Simulation summary

YScInN₃ (P2/m), phosphorus atom occupying a nitrogen lattice site (P_N) (next to 3 In, 1 Sc and 2 Y), sublattice concentration 1/12 by PBEsol => substitution energy 2.28 eV
V5Si3 (P63/mcm), Nb substituting for V (15-fold site), 1 in 20 by r²SCAN (remark: doubtful: the cells may be in different spin or electronic states, so their differences needn't come from the stated change) => substitution energy -0.25 eV
Ba2AgGa3 (Fmmm), Rb substituting for Ba (next to 2 Ag and 10 Ga), 1 in 8 by BEEF-vdW (remark: doubtful: it includes the strain energy of another functional's geometry) => substitution energy 1.50 eV
KLiZnO₂ (C2/m), iron atom occupying a zinc lattice site (Fe_Zn), sublattice concentration 1/6 by PBEsol => substitution energy 1.45 eV
Sn₂GeS₃Se₃ (P3m1), antimony atom occupying a selenium lattice site (Sb_Se) (site 2 of 3), sublattice concentration 1/12 by HSE06+D3(BJ) => substitution energy 1.65 eV
La2NiGeO6 (C2/m), In substituting for Ge, 1 in 4 by r²SCAN (remark: not the ground state) => substitution energy 2.09 eV
Cr₄BiSe₈ (R3̄m), aluminum atom occupying a chromium lattice site (Al_Cr) (site 1 of 2), sublattice concentration 1/8 by LDA (remark: doubtful: it includes the strain energy of another functional's geometry) => substitution energy -1.16 eV
A15 V₃Pt, tungsten atom occupying a platinum lattice site (W_Pt), sublattice concentration 1/8 by PBEsol => substitution energy 1.21 eV
HfZrMoN₃ (P6̄m2), titanium atom occupying a zirconium lattice site (Ti_Zr) (site 1 of 2), sublattice concentration 1/8 by PBEsol => substitution energy 0.09 eV
WMn₂Si (P4/mmm), aluminum atom occupying a silicon lattice site (Al_Si), sublattice concentration 1/8 by SCAN+rVV10 (remark: doubtful: it includes the strain energy of another functional's geometry) => substitution energy 0.20 eV
MgTiPt₆ (P4/mmm), tungsten atom occupying a titanium lattice site (W_Ti), sublattice concentration 1/4 by WC (remark: doubtful: it includes the strain energy of another functional's geometry) => substitution energy 2.27 eV
La2Pt4CuSi3 (C222), Zn substituting for Pt (site 1 of 3), 1 in 12 by PBEsol => substitution energy 1.14 eV
Cd₃ZnSe₂Te₂ (Pm), iodine atom occupying a selenium lattice site (I_Se) (next to 3 Cd and 1 Zn), sublattice concentration 1/8 by TM (remark: doubtful: it includes the strain energy of another functional's geometry) => substitution energy 1.18 eV
WO3 (Pbcm), N substituting for O (site 1 of 3), 1 in 24 by HSE06 => substitution energy 4.95 eV
Pb8S5Se3 (Pm), As substituting for S (site 2 of 5), 1 in 10 by LDA (remark: doubtful: it includes the strain energy of another functional's geometry) => substitution energy 1.63 eV
CdZnGeO₄ (Imma), indium atom occupying a zinc lattice site (In_Zn), sublattice concentration 1/4 by OFR2 (remark: doubtful: it includes the strain energy of another functional's geometry) => substitution energy 0.35 eV
TiMo2Al8 (Cm), Mg substituting for Ti, 1 in 5 by PBEsol => substitution energy 1.45 eV
NpSi₃ (P4/mmm), strontium atom occupying a neptunium lattice site (Sr_Np), sublattice concentration 1/8 by PBEsol => substitution energy 2.03 eV
MgPd₇Te₂ (Fmmm), bromine atom occupying a tellurium lattice site (Br_Te), sublattice concentration 1/6 by GAM (remark: doubtful: it includes the strain energy of another functional's geometry) => substitution energy 0.73 eV
Pt₂Si (P31m), zinc atom occupying a platinum lattice site (Zn_Pt) (4-fold site), sublattice concentration 1/18 by PBEsol => substitution energy 1.02 eV
Mg2InBi (P4/mmm), As substituting for Bi, 1 in 8 by MS0 (remark: doubtful: it includes the strain energy of another functional's geometry) => substitution energy -0.08 eV
PbSnSSe (P21/m), Te substituting for Se, 1 in 8 by HSE06 (remark: doubtful: it includes the strain energy of another functional's geometry) => substitution energy 0.39 eV
Ga8As5Sb3 (Pmm2), Ge substituting for As (site 1 of 4), 1 in 10 by r²SCAN => substitution energy 1.10 eV
RuIrCuAl (P4mm), silver atom occupying a copper lattice site (Ag_Cu), sublattice concentration 1/8 by PBEsol => substitution energy 0.76 eV